First-principles data

Compound & Space group & Functional & Remark & Formation energy [eV per atom] \\
\hline
K₂NaVO₈ & I4̄2m & r2SCAN & - & -1.38 \\
Ni6Ga4AlIn & I4/mmm & PBEsol & - & -0.39 \\
Hf2TaSi6 & C222 & PBEsol & - & -0.60 \\
Cs2Cd2SnTe4 & C2/m & LDA & doubtful: it includes the strain energy of another functional's geometry & -0.61 \\